HSE06 + spin-orbit coupling gives holes in ZnBeSe2 [I-42d] a 900 K Seebeck coefficient when doped to 1e+18 carriers per cubic centimeter of 663 uV/K, a 900 K Seebeck coefficient when doped to 1e+19 carriers per cubic centimeter of 465 uV/K, a 900 K Seebeck coefficient when doped to 1e+20 carriers per cubic centimeter of 274 uV/K and a 900 K Seebeck coefficient when doped to 1e+21 carriers per cubic centimeter of 122 uV/K. r²SCAN predicts that CaTm2S4 [Pnma] (at 300 K) has a median mean free path of heat-carrying phonons of 47 nm, a median group velocity v_g of the heat carriers of 2.3 km/s and a median phonon lifetime (heat-carrying modes) of 17 ps. r2SCAN+rVV10 predicts that PdRb₂Se₂ [Immm, orthorhombic] (at 300 K) has a lattice thermal conductivity κ_L in the a direction of 4.3 W m-1 K-1, a phonon thermal conductivity along b of 1.6 W m-1 K-1 and a lattice thermal conductivity κ_l in the c direction of 1.6 W m-1 K-1. r²SCAN gives AlFe [P4/mmm, tetragonal] (at 300 K) a median mean free path of heat-carrying phonons of 11 nm, a median group velocity v_g of the heat carriers of 4.1 km/s and a median phonon lifetime (heat-carrying modes) of 2.5 ps. r2SCAN + spin-orbit coupling gives holes in AuS [C2/m] (remark: The undoped crystal's own electrons and holes change the coefficient by 10 μV/K or more up to 10¹⁸ per cm³ at 600 K and up to 10¹⁹ at 900 K, and the second set's often at heavier doping and lower temperature too. Those values, of which some even have their sign reversed, hang on the gap, and on giving electrons and holes the same relaxation time. r2SCAN usually makes a gap too narrow. HSE06 gives these bands a gap of 1.00 eV) a 600 K Seebeck coefficient when doped to 1e+18 carriers per cubic centimeter of 297 uV/K, a 600 K Seebeck coefficient when doped to 1e+19 carriers per cubic centimeter of 453 uV/K, a 600 K Seebeck coefficient when doped to 1e+20 carriers per cubic centimeter of 266 uV/K and a 600 K Seebeck coefficient when doped to 1e+21 carriers per cubic centimeter of 112 uV/K. r²SCAN gives Gd2Ti4O11 [C2/c] a Δa/a (%) per 1% ΔV/V of 0.60, a percentage b-axis strain at 1% volumetric strain of 0.15 and a Δc/c (%) per 1% ΔV/V of 0.31. r²SCAN gives CaO₄Zn₃ [Cm, monoclinic] (remark: signs depend on the cell's orientation) an electrooptic constant r31 of -0.53 pm/V, an electrooptic constant r11 of -0.49 pm/V, an electrooptic constant r53 of -0.43 pm/V and an electrooptic constant r42 of -0.37 pm/V. HSE06 + spin-orbit coupling predicts that CuInSSe [I2₁2₁2₁, orthorhombic] has an intrinsic carrier concentration at 600 K of 1.6e+15 per cm³ and an intrinsic carrier concentration at 900 K of 7.9e+16 per cm³. HSE06 + spin-orbit coupling gives holes in KI [Fm-3m] a 900 K Seebeck coefficient when doped to 1e+18 carriers per cubic centimeter of 760 uV/K, a 900 K Seebeck coefficient when doped to 1e+19 carriers per cubic centimeter of 562 uV/K, a 900 K Seebeck coefficient when doped to 1e+20 carriers per cubic centimeter of 365 uV/K and a 900 K Seebeck coefficient when doped to 1e+21 carriers per cubic centimeter of 181 uV/K. r2SCAN+rVV10 gives CoK₂S₂ [Ibam, orthorhombic] (at 300 K) a lattice thermal conductivity κ_L in the a direction of 1.7 W m-1 K-1, a phonon thermal conductivity along b of 1.3 W m-1 K-1 and a lattice thermal conductivity κ_l in the c direction of 2.8 W m-1 K-1. r2SCAN+U predicts that the oxygen 1s core state in O₁₃Sr₂Ti₆ [C2/m, monoclinic] has a binding energy with respect to the top of the valence band of 530.37 eV. r2SCAN+rVV10 gives Ba₂I₂O [Ibam, orthorhombic] a calculated band gap E_g of 3.20 eV. r²SCAN predicts that La3Ta2N6 [I4/mmm] has a temperature coefficient of resistance (TCR) at room temperature of 0.42 % per K, a ρ(77 K) of 5.7 micro-ohm cm, a 8 nm wire resistivity at room temperature along the best of three axes of 50 micro-ohm cm, a current-weighted electron mean free path at room temperature of 7.8 nm, a Drude scattering time τ at room temperature of 12 fs and a κ_el at room temperature from the Wiedemann–Franz relation of 14 W m-1 K-1. r2SCAN+rVV10 gives Pt₂S₆V [P1̄, triclinic] (at 300 K) a third- to second-order force ratio F_3/F_2 in percent at classical thermal displacements of 16, a percent 4-phonon contribution to τ⁻¹ of heat-carrying phonons of 6 and a tunnelling contribution as a percentage of thermal conductivity of 11. HSE06 + spin-orbit coupling gives holes in the valence band of LiO₄PRb₂ [Cmc2₁, orthorhombic] (remark: The holes are so heavy that they may hop rather than move in bands, which the calculation assumes) a 900 K Seebeck coefficient when doped to 1e+18 carriers per cubic centimeter of 843 uV/K, a 900 K Seebeck coefficient when doped to 1e+19 carriers per cubic centimeter of 645 uV/K, a 900 K Seebeck coefficient when doped to 1e+20 carriers per cubic centimeter of 446 uV/K and a 900 K Seebeck coefficient when doped to 1e+21 carriers per cubic centimeter of 248 uV/K. r2SCAN+rVV10 predicts that BiNSr₂Zn [P2₁/m, monoclinic] (at 300 K) has a lattice thermal conductivity κ_L of an individual 100 nm crystallite along the a axis of 1.4 W m-1 K-1, a single-grain lattice thermal conductivity κ_l (b axis, 100 nm grain) of 2.0 W m-1 K-1 and an intragranular κ_lat along the c axis (grain size 100 nm) of 0.96 W m-1 K-1.